Simulation summary

formula, space group, method, result
rhombohedral LiSr₂O₂Br, R-3m, DFT (PBEsol), "min. optical phonon freq. at Γ (imag. as negative) 52.15 cm^-1; orientationally averaged electronic relative permittivity ε_r,∞ 3.357; static refractive index n(0) averaged over directions 1.832; extraordinary minus ordinary refractive index -0.111"
cubic IrMoTa₂, Fm-3m, r2SCAN meta-GGA, min. optical phonon freq. at Γ (imag. as negative) 135.8 cm^-1